| Compound | Case | Theory | Remark | Quadrupole coupling C_Q of ⁶⁷Zn [MHz] | Field-gradient asymmetry η |
|---|---|---|---|---|---|
| amorphous InGaZnO4 | Zn atom (bonded to 4 O; 2.54 Å from the defect) at an O vacancy holding two H (charge 0; as two H on metals; the missing O was bonded to 1 Ga and 3 Zn; nearest metals Zn at 1.7 Å, Zn at 1.9 Å, Zn at 2.5 Å, Ga at 3.1 Å and In at 3.4 Å) | DFT-r2SCAN | such values missed their lab check; a learned potential made the glass | 25.0 | 0.83 |